(11-26)[1-100] symmetrical tilt boundary in hexagonal close-packed hafnium by r²SCAN (remark: this method missed its lab check; a lower structure may exist) => excess energy of the grain boundary per unit area 0.883 J/m², interfacial excess volume per unit area 0.19 angstrom